At the r2SCAN-D4//ωB97X-D3(BJ) level, the Ni⁻ + O channel of DEA to gaseous NiO (remark: not checked against measurements; the double hybrid and the other functionals disagree) shows a thermochemical threshold E_th(0 K) of 3.31 eV.
At the r2SCAN-D4//ωB97X-D3(BJ) level, the gas-phase dissociative ionization e⁻ + ZnEt2(OMe2) → ZnEt2⁺ + Me2O + 2 e⁻ (remark: not checked against measurements) shows a thermochemical threshold E_th(0 K) of 8.10 eV.
At the r2SCAN-D4//ωB97X-D3(BJ) level, the gas-phase dissociative electron attachment e⁻ + CuH(acac) → CuH⁻ + acac (acac: acetylacetonato) (remark: not checked against measurements) shows a thermochemical threshold E_th(0 K) of 2.35 eV.
According to ωB97M-V//ωB97X-D3(BJ), dissociative electron attachment to gas-phase BiS yielding S⁻ and Bi (remark: not checked against measurements) has a thermochemical threshold E_th(0 K) of 1.17 eV.
According to CCSD(T)//ωB97X-D3(BJ), OH⁻ formation from gaseous SnH(OH)3 by electron-induced ion-pair dissociation, leaving SnH(OH)2⁺ (remark: not checked against measurements) has a thermochemical threshold E_th(0 K) of 9.86 eV.
At the CCSD(T)//ωB97X-D3(BJ) level, the dissociation of an isolated GaH(OH)2 molecule into Ga(OH)2 and H⁻ upon capture of a free electron (remark: not checked against measurements) shows a thermochemical threshold E_th(0 K) of 2.71 eV.
At the CCSD(T)//ωB97X-D3(BJ) level, the process GeF(g) + e⁻ → Ge⁺(g) + F(g) + 2e⁻ (remark: not checked against measurements) shows a thermochemical threshold E_th(0 K) of 13.03 eV.
At the PBE0-D3(BJ)//ωB97X-D3(BJ) level, the gas-phase dissociative electron attachment e⁻ + ZrCl(OEt) → ZrCl⁻ + OEt (remark: not checked against measurements; a ground state's spin is unsure; a structure keeps a stray imaginary mode) shows a thermochemical threshold E_th(0 K) of 4.06 eV.
At the ωB97M-V//ωB97X-D3(BJ) level, the gas-phase dissociative electron attachment e⁻ + BCl2(OPh) → BCl2 + OPh⁻ (remark: not checked against measurements) shows a thermochemical threshold E_th(0 K) of 2.80 eV.
According to PBE0-D3(BJ)//ωB97X-D3(BJ), the gas-phase dissociative electron attachment e⁻ + InH(OMe)2 → In(OMe)2⁻ + H (remark: not checked against measurements) has a thermochemical threshold E_th(0 K) of 0.25 eV.
At the PBE0-D3(BJ)//ωB97X-D3(BJ) level, the gas-phase dissociative electron attachment e⁻ + Sn(OH)(dmamp) → Sn(OH)⁻ + dmamp (dmamp: 1-dimethylamino-2-methyl-2-propoxo) (remark: not checked against measurements) shows a thermochemical threshold E_th(0 K) of 3.06 eV.
At the CCSD(T)//ωB97X-D3(BJ) level, the gas-phase dissociative ionization e⁻ + InH3(NCMe) → InH2(NCMe)⁺ + H + 2 e⁻ (NCMe: acetonitrile) (remark: not checked against measurements) shows a thermochemical threshold E_th(0 K) of 8.51 eV.
According to ωB97M-V//ωB97X-D3(BJ), the gas-phase dissociative ionization e⁻ + CuCl(CNMe) → CuCl + CNMe⁺ + 2 e⁻ (CNMe: methyl isocyanide) (remark: not checked against measurements) has a thermochemical threshold E_th(0 K) of 13.56 eV.
According to r2SCAN-D4//ωB97X-D3(BJ), the gas-phase ion-pair formation e⁻ + AlCl2(OMe) → AlCl(OMe)⁺ + Cl⁻ + e⁻ (remark: not checked against measurements) has a thermochemical threshold E_th(0 K) of 8.83 eV.
According to B2GP-PLYP-D3(BJ)//ωB97X-D3(BJ), the gas-phase dissociative electron attachment e⁻ + WO2Me → WO2 + CH3⁻ (remark: not checked against measurements) has a thermochemical threshold E_th(0 K) of 3.44 eV.
According to B2GP-PLYP-D3(BJ)//ωB97X-D3(BJ), the gas-phase dissociative electron attachment e⁻ + aniline → Ph + NH2⁻ (remark: not checked against measurements) has a thermochemical threshold E_th(0 K) of 3.76 eV.